gas-phase ion-pair formation e⁻ + SiMe3Br → SiMe3⁺ + Br⁻ + e⁻
functional: CCSD(T)//ωB97X-D3(BJ)
remark: not checked against measurements
0 K thermochemical threshold energy: 7.30 eV

InGaZnO4 in the amorphous phase, Ga atom (neighbours O at 1.79, 1.85 and 1.89 Å; H at 1.61 Å; nearest metal Ga at 2.99 Å; 1.61 Å from the defect) at an O vacancy holding one H (charge +1; as H on metal; the missing O was bonded to 1 In, 1 Ga and 2 Zn; nearest metals Ga at 1.9 Å, Zn at 2.3 Å, Zn at 2.4 Å, In at 2.5 Å and Zn at 3.2 Å)
functional: HSE06 on r2SCAN geometries
remark: such values missed their lab check; a learned potential made the glass
quadrupole interaction constant C_Q of the ⁷¹Ga nucleus: -16.4 MHz
quadrupolar asymmetry parameter ηQ: 0.74

clean (111) surface of copper, surface Cu atom (bonded to 9 Cu, and to Sn of the adsorbate; level with the adsorbate-free surface's top heavy atom; one of 2 alike) beside reacted SnCl4 (split into Cl2Sn (on Cu) and 2 × Cl (on Cu)), at a coverage of 1.14/nm²
functional: r2SCAN on r2SCAN+rVV10 geometries
remark: other products may be lower
Bader atomic charge q(Cu) in the electronic ground state: -0.05 e
Bader charge on Cu in the core-hole state, including the charge of the hole: 0.45 e

monoclinic Nb6C5, r2SCAN-relaxed structure, c < a < b
functional: LAK + Boltzmann transport with a constant mean free path
remark: the same calculation in r2SCAN missed its lab check
direction-averaged ordinary low-field Hall coefficient RH at 295 K (negative for electrons): -2.95 ×10⁻¹⁰ m³/C

free pair of neutral zirconium and lutetium atoms, b = 0 trajectory on the lowest electronic state found, as a function of relative translational energy
functional: scalar-relativistic PBE0
remark: not checked against measurements
closest-approach distance at 1000 eV: 0.693 Å
closest-approach distance at 3000 eV: 0.513 Å

Si (silicon) [#227], ordered alloy formed by replacing 1 out of every 32 Si atoms with Ge, neutral Si31Ge supercell, space group I-43m, uniaxial tension along [111], all other stress components relaxed
functional: RPBE
remark: not checked against measurements; earlier instabilities weren't tested
theoretical tensile strength, taken at the first true-stress peak: 18.1 GPa
nominal tensile strain at the stress maximum: 17.5 %
relative change in theoretical tensile strength σth vs. the pure host: -1.4 %

quartz-type germanium oxide, V_Ge–H_i center, defect charge of -1
functional: r2SCAN meta-GGA
remark: such values missed their lab check
initial-state chemical shift of the O 1s binding energy with respect to the defect-free host, averaged over 2 atoms located 3.6 Å from the center of the defect: -0.51 eV
initial-state O 1s core-level shift ΔEB with respect to the perfect crystal for the atom at 4.2 Å from the defect centre: -0.78 eV
initial-state O 1s core-level shift ΔEB with respect to the perfect crystal for the atom at 4.3 Å from the defect centre: -0.96 eV
initial-state O 1s core-level shift ΔEB with respect to the perfect crystal for the atom at 4.7 Å from the defect centre: -0.99 eV

reaction Ir(EtCp)(cod)(g) + 39/2 H2(g) → Ir(s) + 15 CH4(g), cod: 1,5-cyclooctadiene
functional: rev-vdW-DF2
remark: this method missed its lab check, putting depositions too far uphill
electronic reaction energy ΔEr: -15.39 eV
reaction free energy at 200 °C with each gas at 1 bar: -10.68 eV
reaction free energy at 300 °C with each gas at 1 bar: -10.27 eV
reaction free energy at 400 °C with each gas at 1 bar: -9.79 eV

gaseous C3H6⁺, doublet, cation of: propene
functional: ωB97X-D3(BJ)
total Hirshfeld charge of the CH2 moiety: 0.42 e
total Hirshfeld charge of the CH moiety: 0.29 e
total Hirshfeld charge of the CH3 moiety: 0.30 e
Hirshfeld spin population on the CH2 group: 0.55
Hirshfeld spin population on the CH group: 0.33
Hirshfeld spin population on the CH3 group: 0.13

reaction SiBrI3(g) + e⁻ → SiI3⁻(g) + Br(g)
functional: PBE0-D3(BJ)//ωB97X-D3(BJ)
remark: not checked against measurements
0 K thermochemical threshold energy: 0.38 eV

the reaction AlH(CH3)Cl* → AlH(CH3)* + Cl* on Al/Sc-terminated Al3Sc(111)
functional: harmonic transition-state theory on r2SCAN+rVV10//rev-vdW-DF2
remark: the same calculation in rev-vdW-DF2 missed its lab check on barriers
log10(kf/s⁻¹) at 200 °C: 11.3
log10(kf/s⁻¹) at 300 °C: 11.5
log10(kf/s⁻¹) at 400 °C: 11.7
log10(k_rev/s⁻¹) at 300 °C, per site at unit coverages: 8.9
common logarithm of the reaction probability per molecule striking the surface from the gas at 300 °C: 0.0

S_Al substitutional defect at the coincidence-site interface of IrAl(110) and Ta-terminated WC-structured TaN(0001), one impurity atom per 1.14 nm², near-coincidence match of 9:16 surface cells, in-plane rotation 5.9°, misfit accommodated by straining TaN -0.4% and -4.2%
functional: RPBE
remark: the same calculation in r2SCAN missed its lab check; an idealized interface, with no sites tried inside the TaN; the conductor would break within itself first
Rice-Wang change in work of separation per solute atom, solute on the TaN fracture surface (negative if embrittling): -2.71 eV

gaseous AlH(NEt2), name: (diethylamido)hydridoaluminium
functional: B2GP-PLYP-D3(BJ)//ωB97X-D3(BJ)
remark: not checked against measurements
vertical IE: 7.22 eV
AIE: 6.07 eV
electron affinity at the fixed neutral geometry: 0.47 eV
EA_ad: 0.98 eV
anion vertical detachment energy: 1.26 eV

amorphous HfO2 surface with OH at an areal density of 6.7 nm⁻², surface O atom (bonded to H and Hf, and to C of the adsorbate; donating an H bond to O; 0.4 Å below the adsorbate-free surface's top heavy atom) beside intact adsorbed MeCHO, at a coverage of 0.84/nm²
functional: r2SCAN on r2SCAN+rVV10 geometries
remark: one small patch, and a learned potential made the glass; a bond of the surface opens
Bader atomic charge q(O) in the electronic ground state: -1.23 e
Bader charge on O in the core-hole state, including the charge of the hole: -0.74 e

complexation reaction [NiCl2(H2O)4] + Cl⁻ ⇌ [NiCl3(H2O)3]⁻ + H2O in aqueous solution
functional: PBE0-D3(BJ)/SMD//B3LYP-D4 with no outer waters
remark: the same calculation in ωB97M-V/SMD missed its lab check; the method's mean absolute error on like measurements is 8.8 log units
log10 of the association constant at 25 °C: 3.7

bare W(110), reaction HfCp(OMe)3 → C8H13HfO3* + H* (by C-H scission; HfCp(OMe)3 = (cyclopentadienyl)trimethoxohafnium) at a full inhibitor layer of butanethiol (bound by BuSH → C4H9* + S* + ½ H2; 2.7 per nm²), 1.48 nm² cell
functional: r2SCAN+rVV10
remark: not checked against measurements
apparent activation energy relative to the separated reactants: 0.41 eV
Ea from the adsorbed state: 1.31 eV
ΔETS, inhibited minus uninhibited surface, each at its best site: 3.71 eV
reaction energy from the separated reactants to the adsorbed products: -0.85 eV

a shorted capacitor of wurtzite ZnO (0001) between N-ended NbN(111) electrodes, 8 cation planes thick, rock-salt NbN strained to fit the film, abrupt single-domain model, at the interface that the polarization points away from
functional: r2SCAN+rVV10
remark: not checked against measurements; an electrode reconstructed
out-of-plane separation Δz between the film's outermost cations and the electrode's terminating plane: 2.60 Å
out-of-plane buckling of the electrode's atomic layer adjacent to the film: 0.00 Å
net charge of the nearer electrode half by Bader partitioning, normalised to interface area: 2.16 e/nm²
average net Bader charge of the outermost O in the film: -1.26 e
maximum height of the film's O atoms above its outermost cation plane: 0.65 Å

polar Pca2₁ ZrO2 with cation-site La and anion-site F fractions of 12.5% and 6.25% respectively, unstressed, one Zr28La4O60F4 SQS, +P to −P along the lowest unconstrained path located, 32 f.u. switched
functional: r2SCAN+rVV10
remark: not checked against measurements
ΔEsw (switching barrier): 39.6 meV per formula unit

reaction Mo(CH3NCH2)(N(CH3)2)3* → Mo(N(CH3)2)3* + CH3NCH2* on Mo(321)
functional: harmonic transition-state theory on optB88-vdW//rev-vdW-DF2
remark: the same calculation in rev-vdW-DF2 missed its lab check on barriers
log10(kf/s⁻¹) at 200 °C: 8.3
log10(kf/s⁻¹) at 300 °C: 8.9
log10(kf/s⁻¹) at 400 °C: 9.4
log10(k_rev/s⁻¹) at 300 °C, per site at unit coverages: -5.6

(0001)-oriented GaN with an otherwise H-terminated surface and one In in place of the nearest top atom of the same kind that is not bound to the reacting site, reaction NH3(g) + CH3* → NH2* + CH4(g) (exchange with a surface group; the molecule's H atom bonds to the surface group's C atom, and the rest of the molecule stays on the surface) at a surface Ga atom, three-quarters of the surface atoms H-terminated, an adjacent Ga among them, A = 1.05 nm² per cell
functional: rev-vdW-DF2//r2SCAN+rVV10
remark: not checked against measurements
activation barrier from the adsorbed state: 1.44 eV
TS energy vs. separated reactants: -0.27 eV
Eb,rev referenced to the adsorbed products: 0.26 eV

third transition state in the aqueous cleavage of the Si-Si bond of Si(SiH3)2(OH)-SiH3 (a cluster model of silicon) by HF2⁻, 1 further explicit water, etchant at 1 mol/L, associative path; at this point: H transfer
functional: ωB97M-V/SMD//B3LYP-D4
central Si atomic charge (IAO): 1.10 e
IAO partial charge of the leaving silicon atom: -0.13 e

C (carbon) [#227], point defect Cd_C, defect density 1e20 cm-3, +1 charge state, 3 unpaired spins, electron-phonon scattering not included
functional: PBEsol (partly with r2SCAN force constants) + T-matrix and Boltzmann transport
remark: the same calculation in r2SCAN missed its lab check on dopants that give free carriers; leaves out scattering by the defect's spin or reorientation; from a small supercell, whose images affect the defect strongly
κ_lat at 300 K with the defects modeled as pure mass disorder: 534 W/(m·K)
lattice thermal conductivity at 300 K with defect scattering from force-constant changes only: 754 W/(m·K)

gas-phase reaction V(NiPr2)4 → VH(NiPr2)3 + iPrN=CMe2
functional: transition-state theory on PBE0-D3(BJ)
remark: not checked against measurements
log10 of the high-pressure-limit rate constant in s⁻¹ at 200 °C: -9.7
log10 of the high-pressure-limit rate constant in s⁻¹ at 300 °C: -5.7
log10 of the high-pressure-limit rate constant in s⁻¹ at 400 °C: -2.9

interstitial carbon at the Σ3 (112)[1-10] symmetric tilt grain boundary in RuAl with the CsCl structure, 2.29 at/nm² of solute
functional: r2SCAN meta-GGA
minimum C-Ru internuclear distance: 1.95 Å
minimum C-Al internuclear distance: 2.03 Å
carbon solute charge by Bader partitioning: -1.51 e
normal expansion relative to the clean grain boundary: 0.14 Å

unsupported (001) nanosheet comprising 6 cationic layers of orthorhombic Pca21-ZrO2, polar axis c, 1×2 cell, with 2 × (OH⁻ added on the positive face and H⁺ added on the negative face), doped with 1 Al for Zr and 1 interstitial H per 53 Å² cell, dopants in the outermost cation layer at the polarization's negative face
functional: LDA on r2SCAN+rVV10 geometries
remark: not checked against measurements; sensitive to the arrangement of H
change in the vacuum level difference across the slab relative to the undoped slab (positively polarised face minus negatively polarised face): -1.37 eV

zincite (zinc(II) oxide), Mg_Zn–V_Zn center, charge 0, spin 1, about C1 symmetry, nucleus: Zn with 4 O at 1.93 to 2.01 Å, 2.01 Å from the atom with the most spin
functional: DD-PBE0 on HSE06 geometries
remark: the isotropic part lacks core polarization
⁶⁷Zn isotropic hyperfine interaction A_iso: -9.13 MHz
axial component (A∥ − A_iso)/2 of the ⁶⁷Zn hyperfine tensor: 1.15 MHz

tantalum at the coincidence-lattice interface of ruthenium (0001) with the titanium-terminated (111) face of TiN, one impurity atom per 1.01 nm², near-coincidence match of 16:13 surface cells, in-plane rotation 13.9°, misfit accommodated by straining TiN 0.3% and 0.3%
functional: r2SCAN meta-GGA
remark: this method missed its lab check; an idealized interface, with no sites tried inside the TiN; the conductor would break within itself first
ΔW_sep per solute atom (Rice-Wang), solute on the Ru fracture surface, negative for embrittlement: -0.36 eV
solute-induced change in work of separation, with the solute on the Ru side after fracture: -0.06 J m⁻²

Si–Si bond scission in SiH3-SiH3 (Si cluster model) by aqueous OH⁻, 3 additional explicit water molecules, 1 M etchant, associative mechanism
functional: ωB97M-V/C-PCM//B3LYP-D4
remark: this method missed its lab check
ΔG‡(25 °C, largest rise from reactants or any earlier minimum): 43.5 kJ/mol
log10 of the per-bond transition state theory rate in s⁻¹ at 25 °C in 1 M etchant: 5.2

N on Se's site in free-standing monolayer WSSe (Janus 2H)
functional: dielectric-dependent range-separated hybrid r2SCAN
most stable charge state for EF at midgap: -1 e
most positive stable charge state: 1 e
minimum stable charge state: -1 e

wurtzite GaN [P63mc], Li on Ga's site next to interstitial H, charge -1, C3v symmetry, local vibrational mode: the 2nd highest of 6, a bend or wag of H across its bond to N, 2-fold degenerate
functional: r2SCAN meta-GGA
harmonic vibrational frequency: 835 cm^-1
harmonic frequency with ⁶Li replacing ⁷Li at the defect's Li site: 839 cm^-1

hydroxylated rutile-SnO2(110) carrying 4.7 terminal OH nm⁻² and 4.7 bridging OH nm⁻², reaction O-H* + InEt3 → O-InEt2* + C2H6 (first ligand exchange), surface supercell of 1.29 nm²
functional: HSE06-D3(BJ)//r2SCAN+rVV10
remark: r2SCAN+rVV10 missed its lab check on barriers; a lower path may exist; other bonds change too; sensitive to the slab's thickness
activation barrier from the adsorbed state: 0.24 eV
TS energy vs. separated reactants: -0.82 eV
Eb,rev referenced to the adsorbed products: 1.67 eV
overall kinetic barrier for reaction and desorption (largest cumulative climb between any state and a later one): 0.29 eV

a-SiBCN (8 at.% H, Si28B24N54C8H10 supercell), reaction B-N + NH3 → B-NH2 + H-N of one molecule with one B-N bond, for cleavage of one 1.48 Å bond selected for a low saddle-point energy, between the attacked B (bonded to 2 N, 1 C) and the leaving N (bonded to 2 B, 1 Si, at 102° and 112° to the bond)
functional: rev-vdW-DF2 on r2SCAN+rVV10 geometries
remark: the same calculation in r2SCAN+rVV10 missed its lab check on reaction energies; the glass is a bond-switching model; other bonds change too; this glass's gap and easiest reactions may be those of defects; the molecule falls apart with next to no barrier
energy change on reaction, starting from the free gas and the gas-free glass (negative when favoured): -1.15 eV